Simulation summary

| formula | symmetry | system | method | remark | result | experiment |
|---|---|---|---|---|---|---|
| Bi1 In9 Mg2 | P4/mmm, no. 123 | Ca replacing Mg, substitution level 1/4 | r2SCAN | - | substitution energy -1.33 eV | - |
| Ga5Al7 | C2/m | - | r2SCAN | - | a-axis length 14.74 Å; unit-cell edge length b 2.835 Å; cell length c 10.75 Å; density ρ 4.497 g cm⁻³; mean NN distance 2.813 Å; cell angle beta (conventional cell) 117.9 degrees | - |
| In2 Mo1 Pt9 | P4/mmm, no. 123 | Cu replacing Pt (site 3 of 4), substitution level 1/18 | r2SCAN+SOC | - | density of states N(E) averaged over approximately EF ± 0.4 eV 0.547 states/eV per atom | - |
| Al2 In1 N1 P2(100) slab | Imm2, no. 44 | slab thickness = 7.5 Å | r2SCAN+D4 | - | computed smallest valence-to-conduction band gap at the same k-point 2.068 eV | - |
| 2H-NbSe2 | P63/mmc | I substituting for Se, 1 in 16 | LDA | doubtful: it includes the strain energy of another functional's geometry | substitution energy -0.43 eV | - |
| Cd1 Hg4 Te5 | I-4, no. 82 | - | r2SCAN | - | formation enthalpy -0.27 eV per atom | - |
| Ba1 Pb3(0001) slab | R-3m, no. 166 | slab thickness = 22.6 Å | optB88-vdW | - | WF 3.29 eV | - |
| Fe1 Ge1 Ta1(11-20) slab | P6₃mc, no. 186 | slab thickness = 8.1 Å | r2SCAN | - | mean NN distance 2.479 Å; separation of the film's two opposite outermost atomic planes 6.586 Å; minimum interatomic distance 2.374 Å | - |
| TaB2 | P-3m1 | Al substituting for Ta, 1 in 18 | PBEsol | - | density of states N(E) averaged over approximately EF ± 0.4 eV 0.313 states/eV per atom | - |
| Al1 La14 Y1 | P4/mmm, no. 123 | neutral La monovacancy (site 4 of 5), 32-atom supercell | r2SCAN | - | average outward displacement of the defect's nearest neighbors -0.049 Å; maximum host-atom displacement 0.132 Å | - |
| Co9 Mo1 Ta1 W1 | R3m, no. 160 | Zr replacing Ta, substitution level 1/4 | r2SCAN+SOC | doubtful: it includes the strain energy of another functional's geometry | substitution energy 0.32 eV | - |
| Al1 Pd5 Zn4(110) slab | P4/mmm, no. 123 | slab thickness = 8.8 Å | r2SCAN | - | mean NN distance 2.573 Å; separation of the film's two opposite outermost atomic planes 6.691 Å; minimum interatomic distance 2.507 Å | - |
| Ca1 Ga6 Pd4 | P-6m2, no. 187 | - | PBEsol | - | density of states N(E) averaged over approximately EF ± 0.4 eV 0.350 states/eV per atom | - |
| Bi1 N1 Sr3 | P6₃/mmc, no. 194 | - | N12 | doubtful: it includes the strain energy of another functional's geometry | formation enthalpy -0.66 eV per atom | - |
| Cs1 Li1 Pb1 Se2 | - | (001) film, roughly 10 angstroms thick, using the ordered phase's crystallographic axes, outermost cesium atoms replaced by potassium | HSE12 | - | CBM depth below vacuum 2.29 eV | - |
| Ag3 Al1 Sn4 Sr2 | P-4m2, no. 115 | neutral Ag monovacancy (5-fold site), 30-atom supercell | HSE06 | - | density of states N(E) averaged over approximately EF ± 0.4 eV 0.264 states/eV per atom | - |
| Bi2O2BrI | - | neutral Bi-on-I antisite in a sheet, 24-atom cell | r2SCAN+D4 | doubtful | ionization energy 5.67 eV | - |
| PdSn | Pnma | (110) surface, 6.6 Å film | r2SCAN | - | surface energy per unit area 1.16 J/m² | - |
| LiNbO2 | P63/mmc | Au substituting for Nb, 1 in 8 | PBEsol | - | computed largest Eg near the Fermi energy 0.559 eV; computed HOMO-LUMO gap 0.000 eV | - |
| CaBi2O6 | P42/mnm | neutral H interstitial, 36-atom cell, from the pure elements | r2SCAN-L | doubtful: it includes the strain energy of another functional's geometry | E_form -1.50 eV | - |
| Ge4 Ni3 Rh1 | Pm, no. 6 | neutral Ge monovacancy (site 1 of 4), supercell size: 32 atoms, reference: pure elements | r2SCAN+rVV10 | - | E_form 2.52 eV | - |
| Ga3 Mn2 | P4/m, no. 83 | - | r2SCAN | - | computed bandgap 0.00 eV | - |
| Ti5Co3Al2 | P4/mmm | (110) surface, 4.0 Å film | r2SCAN | doubtful | net magnetic moment μ 0.09 μ_B/atom | - |
| In3 Ir2(0001) slab | P-3m1, no. 164 | slab thickness = 11.0 Å | r2SCAN | - | mean NN distance 2.740 Å; separation of the film's two opposite outermost atomic planes 9.411 Å; minimum interatomic distance 2.720 Å | - |
| Ni1 Sc1(110) slab | Pm-3m, no. 221 | slab thickness = 4.4 Å | r2SCAN | - | mean NN distance 2.489 Å; separation of the film's two opposite outermost atomic planes 2.362 Å; minimum interatomic distance 2.489 Å | - |
| Ta2WB2 | - | (100) film, about 12 Å thick (on the ordered crystal's own axes), with Nb for the outermost Ta | PBEsol+DMFT | - | maximum dynamically screened moment of a d shell in the paramagnetic state 0.078 μ_B; max. d-shell μ_inst 1.699 μ_B; m*/m_band 1.025 | - |
| Al3 Co1 Pd2(110) slab | P4/mmm, no. 123 | slab thickness = 8.2 Å | N12 | - | WF 4.60 eV | - |
| Ca1 Ge1 Li2(110) slab | Fm-3m, no. 225 | slab thickness = 9.3 Å | r2SCAN | - | density of states N(E) averaged over approximately EF ± 0.2 eV 0.039 states/eV per atom | - |
| La3ZnO6 | Cmc21 | Al substituting for Zn, 1 in 4 | r2SCAN | - | a-axis length 9.434 Å; unit-cell edge length b 11.80 Å; cell length c 5.670 Å; average of the 4 shortest interatomic distances from the doping site 1.786 Å; relative variation of the volume per atom -0.437 % | - |
| AuSbS2 | P-1 | - | PET-MAD-S 1.6 (machine-learned potential) | - | bulk modulus B 21 GPa | - |
| sodium manganese trichloride | R-3, no. 148 | - | SevenNet-0 (machine-learned potential) | - | formation enthalpy -1.46 eV per atom | formation enthalpy -214.5 kcal/mol, or -1.86 eV/atom (298 K, solution calorimetry) |
| Cr1 I1 Se1 | P2₁/m, no. 11 | - | r2SCAN+rVV10 | - | a-axis length 6.501 Å; unit-cell edge length b 3.760 Å; cell length c 6.609 Å | - |